Q: What does r²SCAN give for rhombohedral F<sub>3</sub>NaPb [R3c, No. 161]?
A: The density-of-states mass of conduction electrons is 1.6 m0, the conduction band effective density of states N<sub>c</sub> at 300 K is 5.1e+19 per cm³, the energy offset of the second conduction band from the first is 0.70 eV, the m<sub>h</sub>* is 5.0 m0, the m<sub>dh</sub>* is 11 m0 and the effective DOS N<sub>v</sub> (T = 300 K) is 9.3e+20 per cm³.

Task: estimate the r²SCAN result for RbEuCr2O8 [C2/m].
Answer: nearest-neighbour Cr–O distance 1.60 Å, nearest-neighbour Eu–O distance 2.29 Å and nearest-neighbour Rb–O distance 2.95 Å

Task: estimate the r2SCAN+rVV10 result for Hg2SiTe4 [I-42m].
Answer: m<sub>e</sub>* (∥ ab) 0.11 m0 and electron effective mass along the c axis 0.40 m0

Task: estimate the HSE06 result for CsTi5Te8 [C2/m].
Answer: magnitude of the largest Ti magnetic moment within atomic spheres 0.88 Bohr magnetons

Q: What does r2SCAN+rVV10 shifted to the HSE06 gap give for orthorhombic O<sub>2</sub>Se [P2<sub>1</sub>2<sub>1</sub>2<sub>1</sub>, No. 19]?
A: The refractive index along the a axis at 589 nm is 2.09, the n (E ∥ b, λ = 589 nm) is 1.94 and the n<sub>c</sub>(589 nm) is 2.22.
Measurements on O2Se (P42/mbc) find a refractive index of 1.76 (at 589 nm, in the basal plane) and a refractive index of 1.76 (at 589 nm).

Q: What does r²SCAN give for trigonal ordered Mg<sub>0.5</sub>Zn<sub>0.5</sub>RhGa [P-3m1, No. 164]?
A: The hyperbolic window width is 0.00 eV and the average interband dielectric loss factor ε″ over the 800–2500 nm band is 22.

Task: estimate the r²SCAN result for orthorhombic AgAlTi [Imma, No. 74].
Answer: enthalpy of formation -0.18 eV atom⁻¹

Task: estimate the r2SCAN+U+rVV10 result for trigonal Br<sub>9</sub>Mn<sub>2</sub>NaTl<sub>3</sub> [P-3m1, No. 164].
Answer: 6s orbital population per Tl atom (occupied states) 2.0, mean energy of the filled thallium 6s states measured from the Fermi level -4.03 eV, 6p orbital population per Tl atom (occupied states) 0.7, 3d orbital population per Mn atom (occupied states) 5.2, mean energy of the filled manganese 3d states measured from the Fermi level -3.94 eV and 4p orbital population per Br atom (occupied states) 5.5

Task: estimate the r2SCAN with spin–orbit coupling result for triclinic C<sub>16</sub>H<sub>14</sub>N<sub>2</sub>O<sub>5</sub> [P-1, No. 2].
Answer: hole-band spin splitting 0.00 meV, VB spin-splitting coefficient α 0.00 eV Å, conduction-electron spin splitting 0.00 meV and conduction-band spin-splitting coefficient α 0.00 eV Å

Q: What does r²SCAN give for tetragonal AlBaGa [P4/nmm, No. 129]?
A: The bare plasma frequency ω<sub>pl</sub> is 2.60 eV, the Fermi-surface rms average of v<sub>F</sub> is 6.79 ×10⁵ m/s, the electrical resistivity times electron MFP is 52.1 ×10⁻¹⁶ Ω m², the ħω_p,min is 0.97 eV, the largest intraband plasma frequency is 3.11 eV and the electrical resistivity times electron mean free path (ρ·λ) for transport along the best axis is 37.4 ×10⁻¹⁶ Ω m².

Q: What does r²SCAN give for tetragonal Ag<sub>3</sub>AlY<sub>4</sub> [P4/mmm, No. 123]?
A: The average Bader volume per Y atom is 17.3 Å3, the average Bader volume per Ag atom is 30.2 Å3 and the average Bader volume per Al atom is 30.4 Å3.

Task: estimate the HSE06 result for triclinic C<sub>10</sub>H<sub>11</sub>BrN<sub>3</sub>O<sub>3</sub>Re [P-1, No. 2].
Answer: theoretical minimum direct band gap 4.48 eV, bandgap calculated with spin–orbit coupling (SOC) 4.31 eV and theoretical smallest direct gap including spin–orbit coupling (SOC) 4.39 eV

Q: What does r²SCAN give for tetragonal CuLa<sub>5</sub>Mg<sub>4</sub> [P4/mmm, No. 123]?
A: The average Bader volume per La atom is 31.0 Å3, the average Bader volume per Mg atom is 29.4 Å3 and the average Bader volume per Cu atom is 27.5 Å3.

Q: What does r²SCAN give for rhombohedral BPPt<sub>6</sub>Sr<sub>2</sub> [R-3m, No. 166]?
A: The CIE L* is 78, the a* (CIELAB colour) is 2, the CIELAB yellow-blue coordinate b* is 2 and the C*<sub>ab</sub> is 3.

Q: What does r²SCAN give for orthorhombic Ba<sub>2</sub>Ge<sub>4</sub>Pd<sub>5</sub> [Fmmm, No. 69]?
A: The optical dielectric constant (real part, 633 nm) is -0.56 and the imaginary permittivity ε″ at 633 nm is 9.5.

Q: What does r2SCAN+U give for monoclinic Cs<sub>2</sub>F<sub>6</sub>NaTi [C2/m, No. 12]?
A: The mean Bader charge on cesium atoms is 0.92 e, the mean Bader charge on sodium atoms is 0.90 e, the mean Bader charge on titanium atoms is 2.18 e and the mean Bader charge on fluorine atoms is -0.82 e.